Q: What does PET-OMat-S (machine-learned potential) give for Al3Sc6In2GaN12 (space group P-1, #2)?
A: The cell volume per atom is 10.9 Å^3/atom.

Task: estimate the PBEsol result for a neutral native germanium interstitial (Ge_{i}) in La6Ge2AsTe3 (space group P-1, #2) (36-atom simulation cell, with respect to the elemental phases).
Answer: E_f 1.34 eV

Q: What does optB86b-vdW give for a neutral tin monovacancy (VSn) in Cd2SnBr6 (space group C2/m, #12) (36-atom simulation cell, with respect to the elemental phases) (remark: doubtful: it includes the strain energy of another functional's geometry)?
A: The E_f is 2.21 eV.

Task: estimate the LDA result for niobium on the germanium site (NbGe) in chalcopyrite MgGeP2 (1 in every 8 substituted).
Answer: cell spin magnetic moment 0.988 μB and largest single-site spin moment (m_max) 0.589 μB

Q: What does HSE06 give for K3NaCu4S4 (space group C2/m, #12)?
A: The cell volume per atom is 21.1 Å^3/atom.

Q: What does vdW-DF3-opt2 give for the (001) face of YSeO3F (space group P21/c, #14) (film thickness 3.5 Å)?
A: The electron affinity is 2.74 eV.

Task: estimate the HSE06 result for a neutral gold monovacancy (VAu) in AuCu2In (space group I-4m2, #119) (36-atom simulation cell, with respect to the elemental phases) (remark: doubtful: it includes the strain energy of another functional's geometry).
Answer: E_f 1.13 eV

Task: estimate the PBEsol result for YPd2Ga (space group Pnma, #62).
Answer: electronic DOS in a window of about ±0.4 eV centered on the Fermi energy 0.503 states/eV per atom

Q: What does LDA give for Hf substituting for Zr in ZrMoSi4C6 (space group Pmm2) (1 in 4)?
A: The electronic DOS in a window of about ±0.4 eV centered on the Fermi energy is 0.195 states/eV per atom.

Task: estimate the LDA result for the (110) surface of VPd2Zn (space group P4/mmm) (7.7 Å film) (remark: doubtful: the result may owe much to the strain of another method's geometry).
Answer: electron work function 4.75 eV

Q: What does PBEsol give for CdSn5Se6 (space group C2/m, #12)?
A: The calculated HOMO-LUMO energy gap ΔE_HL is 0.000 eV.

Task: estimate the HSE03 result for a 2D sheet of Sn2S3Te (space group C2/m, #12) (1L).
Answer: calculated band gap 1.14 eV

Q: What does SevenNet-l3i5 (machine-learned potential) give for a neutral O interstitial in LiSr2AgO4 (space group P4/mmm) (32-atom cell, from the pure elements)?
A: The E_f is 0.72 eV.

Task: estimate the HSE06 result for the (100) surface of Sn2HgBi2 (space group P4/mbm) (12.9 Å film) (remark: doubtful).
Answer: electron work function 4.06 eV

Task: estimate the PBEsol result for a neutral Bi-on-S antisite in RhBiS2 (space group R-3m) (28-atom cell, from the pure elements) (remark: doubtful).
Answer: E_f 2.06 eV

Task: estimate the LDA result for a neutral Pd vacancy in PdNi2Ge2Si (space group P4mm) (24-atom cell).
Answer: electronic DOS in a window of about ±0.4 eV centered on the Fermi energy 0.480 states/eV per atom